Simulation summary

Ba24FeMo7O48 (No. 1) / r2SCAN meta-GGA / density 6.18 g/cm³ / energy above competing phases 4 meV/atom / cohesive energy 5.61 eV/atom